DFT results

With PBE, we obtain for a neutral Au vacancy in W2AuAl5 in P4/mmm (32-atom cell, from the pure elements) an E_form of 0.92 eV.
With r2SCAN, we obtain for a neutral O vacancy (next to 1 Nb and 1 Ta) in TaNbO5 in Pm (under +2.4% of biaxial strain in the (001) plane (on the ordered crystal's own axes), 28-atom cell, from the pure elements) an E_form of 6.09 eV.
With PBEsol, we obtain for a neutral missing tin atom (V_Sn) in SnSi₃ in P4̄m2, No. 115 (32-atom host supercell, Si-rich regime) (remark: doubtful: it includes the strain energy of another functional's geometry) an E_form of 3.16 eV.
Calculations on a neutral Ga vacancy (site 1 of 4) in InGa2As3 in P1 (24-atom cell, from the pure elements) with PET-OMAD-S (machine-learned potential) yield an E_form of 2.96 eV.
Calculations on the neutral hydrogen interstitial (Hᵢ) in FeSi-type CrSi (32-atom host supercell, Si-rich regime) with optB86b-vdW (remark: doubtful: it includes the strain energy of another functional's geometry) yield an E_form of 0.23 eV.
With PBEsol, we obtain for neutral gallium on the aluminum site (Ga_Al) (site 1 of 2) in GaAlP₂ in R3m, No. 160 (-2.4% biaxial strain in the (0001) plane (cubic {111}), 32-atom supercell, referenced to the pure elements) an E_form of 0.34 eV.
Calculations on a neutral missing magnesium atom (V_Mg) in MgYAg in P31m, No. 157 (27-atom cell, μ_i = μ_i(pure element)) with r2SCAN yield an E_form of 1.54 eV.
Calculations on a neutral missing germanium atom (V_Ge) in Ge₃Si₃N₈ in R3, No. 146 (28-atom cell, μ_i = μ_i(pure element)) with PBEsol yield an E_form of 8.53 eV.